monoclinic lanthanum yttrium oxide LaYO$_3$ [P2$_1$/m, no. 11], (010) face, film thickness 5.6 Å | DFT-LDA | mean nearest-neighbour distance: 2.186 Å | height difference between the highest and lowest nuclei in the film: 4.110 Å | shortest interatomic distance: 2.110 Å
Nb3AsP2 [Imm2], (010) surface, 15.2 Å film | AM05 | WF: 4.27 eV
beta-SbO$_2$ [C2/c, no. 15] | DFT (PBEsol) | calculated bandgap: 2.22 eV; vs observed: SbO2 (phase not stated): optical gap 2.95 eV (UV spectroscopy)
triclinic lithium titanium phosphide Li$_5$TiP$_3$ [P-1, no. 2], neutral V$_\text{Ti}$, 36-atom supercell | DFT (PBEsol) | mean outward displacement of first-shell atoms from the defect site: 0.413 Å | maximum host-atom displacement Δr$_{max}$: 0.602 Å
C54 TiSi$_2$ [Fddd, no. 70], Nb$_\text{Ti}$, 1-in-12 replacement | DFT (PBEsol) (remark: doubtful: it includes the strain energy of another functional's geometry) | substitution energy E$_{sub}$: -0.03 eV
indium phosphide InP, (110) slab, thickness ≈ 8 Å, Sb substituted for the outermost P | PBE+D3 | electron affinity χ: 3.72 eV
cubic Na$_3$SbS$_4$, (001) face, film thickness 14.2 Å | r2SCAN meta-GGA | electron affinity χ: 3.92 eV
α-quartz SiO$_2$, neutral V$_\text{Si}$, 27-atom supercell | DFT (PBE) | calculated largest gap near E$_F$: 4.096 eV | calculated energy of the lowest unoccupied state relative to the highest occupied state: 0.269 eV; vs observed: undoped SiO2 (quartz, P3121): band gap 9.0 eV (approximate)
1T-HfS2 [P-3m1] | PET-OMat-S+D3(BJ) (machine-learned potential) | formation energy from the elements: -1.71 eV per atom
Sn$_4$S$_4$Te$_3$Se, 2D form | DFT (PBEsol) (remark: doubtful: the cell and its end members may not have kept one structure) | alloy formation energy referenced to the corresponding SnSSe and SnSTe sheets: 5.445 meV/atom
orthorhombic beryllium zinc oxide Be$_3$ZnO$_4$ [Amm2, no. 38], (010) face, film thickness 6.8 Å | DFT (PBE) | calculated lowest direct band-gap energy E$_{dir}$: 0.500 eV
ZrTiS4 [P21/m], neutral Zr vacancy, 24-atom cell, from the pure elements | PET-OMat-S (machine-learned potential) | ΔE$_f$: 6.07 eV
monoclinic Y$_2$Sc$_2$HfZrO$_{10}$ [Cm, no. 8] | DFT (PBE) | calculated bandgap: 4.55 eV
cubic Ba-Sr compound Ba$_3$Sr [Fm-3m, no. 225], (110) face, film thickness 6.8 Å | PBE+D3(BJ) (remark: doubtful: it includes the strain energy of another functional's geometry) | surface formation energy: 0.40 J/m2
rhombohedral SiGe [R-3m, no. 166], neutral Ge$_\text{Si}$, 64-atom host supercell, Si-rich regime | MACE-MPA-0 (machine-learned potential) | ΔE$_f$: -0.06 eV
rhombohedral magnesium zinc oxide MgZnO$_2$ [R-3m, no. 166], (10-10) face, film thickness 5.2 Å | SevenNet-l3i5 (machine-learned potential) | surface formation energy: 1.44 J/m2
NaCl-type NaBr, (001) face, film thickness 8.9 Å | HSE06@PBE | VBM depth below vacuum: 7.21 eV
tetragonal hafnium titanium oxide HfTiO$_4$ [I4$_1$/a, no. 88] | DFT (PBEsol) (remark: doubtful) | c lattice constant: 10.32 Å
MoSeTe [P63mc] | PBE+D3(BJ) | bulk modulus B: 54 GPa
hexagonal niobium tungsten sulfide NbWS$_4$ [P-6m2, no. 187], P$_\text{S}$ (next to 3 W), 1-in-16 replacement | PBE+D3(BJ) | a-axis length: 3.234 Å | c lattice constant: 11.87 Å | average nearest-neighbor distance at the 3-coordinate dopant site: 2.429 Å | atomic volume change ΔΩ/Ω$_0$: -0.391 %
hexagonal molybdenum nitride MoN [P6$_3$/mmc, no. 194], (11-20) face, film thickness 4.2 Å | DFT-LDA (remark: doubtful) | electronic DOS in a window of about ±0.2 eV centered on the Fermi energy: 0.458 states/eV per atom
orthorhombic hafnium tantalum niobium oxide HfTa$_2$NbO$_8$ [Imm2, no. 44], (010) face, film thickness 7.0 Å | DFT (PBE) | WF: 4.33 eV
tetragonal scandium indium nitride Sc$_3$InN$_4$ [I4/mmm, no. 139], neutral Sc$_\text{In}$, 32-atom supercell | DFT (PBEsol) | mean outward displacement of first-shell atoms from the defect site: -0.058 Å | maximum host-atom displacement Δr$_{max}$: 0.061 Å
corundum-type Ga$_2$O$_3$, (10-11) face, film thickness 6.3 Å | MACE-MPA-0+D3(BJ) (machine-learned potential) | surface formation energy: 0.99 J/m2